DFT results

formula  symmetry  system  functional  remark  result
tungsten disilicide  #139  H at a vacancy trap on the Si sublattice, H coordination: 1 W + 4 Si  PBEsol on rescaled r2SCAN geometries  not checked against measurements  binding energy of interstitial hydrogen to the vacancy excluding ZPE (positive for attraction) 1.65 eV; energy released when the vacancy captures an interstitial H atom (positive if exothermic, with r²SCAN zero-point correction) 1.71 eV
amorphous InGaZnO4 with 6.9 OH per nm²  -  band of the bend of OH bonded to Ga (mixed with the bend of OH bonded to two Zn; one mode per cell) at the reacting site before the step O-H* + O-SiH2(NEt2)* → (O)2SiH2* + HNEt2 (earlier: SiH2(NEt2)2 binds at O-H and loses NEt2 as HNEt2), 1.2 nm² cell  PBEsol  not checked against measurements; one small patch, and a learned potential made the glass; rough, from few k-points  sum of the two in-plane components of the infrared intensity per cell 86 km/mol
atomistic model 2 of GeO2 on the (001) surface of germanium  -  Ge atom (bonded to 5 O at 1.78 to 1.88 Å; 1.9 Å from the defect's centre; 5.0 Å into the amorphous GeO2 from the interface) at an O dangling bond (backed by one Ge) (charge -1; 4.4 Å into the amorphous GeO2 from the interface) in a stack  HSE06 ΔSCF  atoms' shifts narrowly missed their lab check; one small model of the interface; includes this model's interface dipole  Ge 2p BE shift (zero at the mean line inside defect-free Ge) 1.08 eV
clean Ta(110)  -  surface Ta atom (bonded to 10 Ta, and to 2 C and Mo of the adsorbate; level with the adsorbate-free surface's top heavy atom; one of 2 alike) beside intact adsorbed Mo(CO)6, adsorbed at an areal density of 0.81/nm²  PBEsol ΔSCF on r2SCAN+rVV10 geometries  its lab check passed, but had no case like this  Ta 4f7/2 binding energy (referenced to the Fermi level, calibrated to one measured line) 22.10 eV; Ta 4f7/2 binding energy shift relative to the substrate peak 0.54 eV
reaction Ta((CH3)3CN)(N(CH3)2)(NH2)* → Ta((CH3)3CN)(HN(CH3)2)(NH)* on N-terminated ε-TaN(10-11)  -  -  RPBE//rev-vdW-DF2  this method puts whole depositions too far uphill  reaction energy with each species adsorbed separately 0.04 eV
Rh(cyclo[CH2CHCHCHCHCH])(EtCp) adsorbed on Rh(100)  -  -  rev-vdW-DF2  this method missed its lab check; an adsorbate's ring lies on the surface, and has nearly left its metal; some starts fell apart, so it may be short-lived  formation energy with Rh(s), CH4(g) and H2(g) as reference states 8.89 eV
nitrided SiO2 on Si0.75Ge0.25(110) pseudomorphically strained to Si  -  O atom (bonded to 2 Si at 1.61 to 1.64 Å with an angle of 159°; 3.1 Å from the defect's centre; 0.7 Å into the amorphous SiO2 from the interface) at a Si dangling bond (backed by two Si and one Ge) (charge 0; spin moment 1 μB; 0.7 Å into the Si0.75Ge0.25 from the interface) in a stack  PBEsol ΔSCF on HSE06 geometries  atoms' shifts narrowly missed their lab check; one small model of the interface  initial-state contribution to the O 1s core-level shift relative to the mean line position inside defect-free amorphous SiO2 0.06 eV; final-state term in ΔEB(O 1s), taking the interior mean of the defect-free amorphous SiO2 as zero -1.02 eV
the aqueous cleavage of the Si-Si bond of Si(OH)F-Si on an edge of a ten-atom cage cut from silicon and capped with H, as on a (100) face (a cluster model of silicon) by acid hydrolysis with H3O⁺  -  3 further explicit waters, etchant at 1 mol/L, associative path  r2SCAN-D4/SMD//B3LYP-D4  this method missed its lab check; probably too high, as the hydronium must stay beside the bond  Gibbs energy ΔG of the post-reactive complex relative to the reactants at infinite separation (25 °C) -46.2 kJ mol⁻¹